At the DFT-HSE06 level, C14H14F6N2O6S2 (P-1) shows a calculated direct gap Eg^dir of 4.01 eV and a calculated energy gap including spin-orbit interaction of 3.99 eV.
At the DFT-r2SCAN level, ScMo2B2 (P4/mbm) shows a calculated electronic band gap of 0.0 eV.
At the DFT-HSE06 level, MgHgTe2 (P-4m2) shows a calculated direct gap Eg^dir of 1.41 eV, a calculated energy gap including spin-orbit interaction of 1.13 eV and a calculated direct band gap with SOC of 1.13 eV.
According to r²SCAN+rVV10, KAcTe2 (P63/mmc) has an average QTAIM charge of K of 0.81 e, an average QTAIM charge of Ac of 1.92 e and an average QTAIM charge of Te of -1.36 e.
At the r²SCAN+rVV10 level, C8H2CrN2O5 (C2/c) shows a mean atomic volume of 13 Å³/atom.
According to DFT-r2SCAN, ScGaGe2 (I4/mmm) has a reflectance at 450 nm of 73 %, a reflectance at 550 nm of 69 %, a reflectance at 633 nm of 69 % and a reflectance at 650 nm of 69 %.
At the DFT-r2SCAN level, La2RhCuAu (P21/m) shows a DOS at the Fermi level (SOC included) of 0.69 per eV per atom.
At the DFT-r2SCAN level, Sr4AuSn (C2/c) shows an average QTAIM charge of Sr of 1.18 e, an average QTAIM charge of Au of -2.15 e and an average QTAIM charge of Sn of -2.58 e.
According to DFT-HSE06, Rb4BiNp3Te8 (R-3m) has a calculated electronic band gap of 1.8 eV.
According to DFT-r2SCAN, SrIrAl4Si2 (P4/mmm) has an E_f of -0.6 eV/atom.
At the DFT-r2SCAN level, RuIr2 (Immm) shows an occupation n_4d per Ru atom of 7.2, a Ru 4d-band center vs. EF (occupied states) of -3.32 eV, an occupation n_5d per Ir atom of 7.8 and an Ir 5d-band center vs. EF (occupied states) of -3.90 eV.
At the r²SCAN+rVV10 level, Ca6As2N (P21/c) shows a Vzz at the As nucleus of -5.95 ×10²¹ V/m², an As quadrupolar asymmetry parameter ηQ of 0.71, a magnitude of e²qQ/h at the As site of 44.8 MHz, a highest zero-field quadrupole resonance frequency of the As nuclei of 24.2 MHz, a Vzz at the N nucleus of -1.48 ×10²¹ V/m² and a N quadrupolar asymmetry parameter ηQ of 0.63.
At the r²SCAN+rVV10 level, CaPbMnSe3 (Cmcm) shows a Vzz at the Mn nucleus of -1.41 ×10²¹ V/m², a Mn quadrupolar asymmetry parameter ηQ of 0.89, a magnitude of e²qQ/h at the Mn site of 11.2 MHz and a highest zero-field quadrupole resonance frequency of the Mn nuclei of 3.02 MHz.
At the r²SCAN+rVV10 level, C14H16O2Pd (C2221) shows an energy separation ΔE to the next valence band of 0.00 eV.
At the r²SCAN+U level, Mn2NbV3O12 (P1) shows an average QTAIM charge of Mn of 1.66 e, an average QTAIM charge of Nb of 2.82 e, an average QTAIM charge of V of 2.34 e and an average QTAIM charge of O of -1.10 e.
At the r²SCAN+rVV10 level, Bi2TeSCl2 (P3m1) shows a Bi–S nearest-neighbor distance of 2.74 Å, a Bi–Cl nearest-neighbor distance of 2.94 Å and a Bi–Te nearest-neighbor distance of 2.99 Å.
At the r²SCAN+rVV10 level, NaHoSe2 (R-3m) (remark: 4f levels left out) shows an E above hull of 0.0 meV atom⁻¹ and a D_calc of 5.79 g/cm³.
At the DFT-HSE06 level, Cs3Cu2O4 (Cmcm) shows a calculated direct gap Eg^dir of 2.23 eV.
At the r²SCAN+U+rVV10 level, Mn2IBr2F (P3m1) shows an E_f of -1.5 eV/atom.
According to DFT-r2SCAN, WCrIr2 (I4/mmm) has a ρ × λ (worst axis) of 12.9 ×10⁻¹⁶ Ω m².
According to DFT-HSE06, RbClF6 (R-3) has a calculated electronic band gap of 4.6 eV.
At the DFT-r2SCAN level, Y3RuGa3Si2 (P-62m) shows an unscreened free-carrier plasma energy ħω_p of 2.49 eV, a minimum unscreened plasma energy over polarizations of 2.32 eV, an energy of the lowest plasmon mode of 14.96 eV, a percentage of solar radiation absorbed by an opaque slab of 50 %, a visible light transmittance of a 10 nm film of 23 % and a hyperbolic window width of 0.00 eV.
According to DFT-r2SCAN, CuZnGa3 (C2/m) has a calculated electronic band gap of 0.0 eV.
According to DFT-r2SCAN, ScPd2InGa2 (P-3m1) has a g(EF) of 0.47 per eV per atom.